{"formula": "single V atom on unsupported graphene with a six-carbon hole (one ring) functionalized with F, one per rim atom on all 6 rim atoms", "xc": "RPBE on r2SCAN+rVV10 geometries", "remark": "not checked against measurements; a trap on the path costs more to leave; leaving the opening costs more", "trans-sheet penetration energy barrier measured from the as-landed position [eV]": 0.38}
{"formula": "one Re atom on free-standing monolayer 1H-MoTe2 with one Te vacancy in the upper face", "xc": "rev-vdW-DF2 on r2SCAN+rVV10 geometries", "remark": "not checked against measurements; the top is a crossing of two electronic states; from below, a trap on the path costs more to leave; assumes that the spin changes freely", "penetration barrier from above, relative to the landing site [eV]": 4.84}
{"formula": "lone hafnium atom on a free-standing one-layer 1H-MoTe2 membrane with one vacant Te column (two Te atoms missing)", "xc": "rev-vdW-DF2 on r2SCAN+rVV10 geometries", "remark": "not checked against measurements; the saddle is unconfirmed; a trap on the path costs more to leave; leaving the opening costs more", "trans-sheet penetration energy barrier measured from the as-landed position [eV]": 0.86}
{"formula": "Sc single atom on defective free-standing 1H-MoTe2 monolayer with one missing Mo atom", "xc": "RPBE on r2SCAN+rVV10 geometries", "remark": "not checked against measurements; a trap on the path costs more to leave; leaving the opening costs more", "trans-sheet penetration energy barrier measured from the as-landed position [eV]": 0.23}
{"formula": "one Re atom on a substrate-free 1T-SnS2 single layer with an isolated S vacancy in the upper atomic plane of S", "xc": "rev-vdW-DF2 on r2SCAN+rVV10 geometries", "remark": "not checked against measurements; a trap on the path costs more to leave; from below, a trap on the path costs more to leave", "penetration barrier from above, relative to the landing site [eV]": 0.98, "through-sheet diffusion barrier from below, starting at the landing site [eV]": 2.04}
{"formula": "one Ta atom on free-standing pristine monolayer 1H-MoS2, at 6% biaxial tension", "xc": "r2SCAN+rVV10", "remark": "not checked against measurements; the top is a crossing of two electronic states; a trap on the path costs more to leave", "trans-sheet penetration energy barrier measured from the as-landed position [eV]": 1.29}
{"formula": "single B atom on free-standing monolayer 1H-MoS2 with O substituting one S in the top layer", "xc": "RPBE-D3(0) on r2SCAN+rVV10 geometries", "remark": "r2SCAN+rVV10 missed the one such barrier measured; bonds of the sheet break open; a trap on the path costs more to leave; only between two bound sites, not for getting free; partly strain, at r2SCAN+rVV10's lattice constant", "barrier to pass through the sheet from where it lands, from above [eV]": 1.44, "barrier for passage through the layer for an atom arriving from below, measured from where it lands [eV]": 1.51}
{"formula": "one Se atom on free-standing graphene with a divacancy", "xc": "HSE06-D3(BJ) on r2SCAN+rVV10 geometries", "remark": "r2SCAN+rVV10 missed the one such barrier measured; bonds of the sheet break open; only between two bound sites, not for getting free; partly strain, at r2SCAN+rVV10's lattice constant", "energy barrier from its landing spot through the sheet to the opposite side [eV]": 0.10}